Simulation summary

Crystal  Space group  System  Theory  Remark  Result
HfCu2Si2  I4/mmm  (100) surface, 3.7 Å film  PBEsol  -  electronic density of states near the Fermi level (within about 0.2 eV) 0.733 states/eV per atom
As₂PSc₄Se  P2/m, No. 10  -  r2SCAN  -  electronic density of states near the Fermi level (within about 0.4 eV) 0.273 states/eV per atom
AsCa₂MgP  Cmc2₁, No. 36  (010) surface, thickness t = 7.9 Å  HSE06  -  mean nearest-neighbour distance 2.643 Å; slab thickness between the outermost nuclei 5.918 Å; shortest interatomic distance d_min 2.432 Å
ordered AgCl₀.₅Br₀.₅  Fmm2, No. 42  (010) surface, thickness t = 5.9 Å  HSE06  -  mean nearest-neighbour distance 2.595 Å; slab thickness between the outermost nuclei 4.268 Å; shortest interatomic distance d_min 2.553 Å
SrAuAs  P-6m2  (11-20) surface, 8.9 Å film  r2SCAN  -  specific surface energy 0.81 J/m2
PtS₈Sn₃  P3̄m1, No. 164  -  rVV10  -  formation energy -0.51 eV/atom
C₃Sn₂Zr₅  C2/m, No. 12  -  HSE06  -  electronic density of states near the Fermi level (within about 0.4 eV) 0.247 states/eV per atom
MnNi₃Te₄  P4̄3m, No. 215  -  LDA  not the ground state  electronic density of states near the Fermi level (within about 0.4 eV) 0.843 states/eV per atom; spin polarization near EF 7.42 %; maximum spin magnetic moment on a single atom 3.202 μB